DFT results

1. S at the Cu Σ3 (111)[1$\bar{1}$0] symmetric tilt GB (fcc), substituting for Cu in the grain-boundary plane, one solute per 0.66 nm² of GB area: r2SCAN (remark: this method missed its lab check) segregation energy from a substitutional site in bulk Cu (negative if bound) -0.01 eV